[DFT-r2SCAN] SrLa₉Al₂N₈ (P4mm): rigidity modulus = 50 GPa, Young modulus = 125 GPa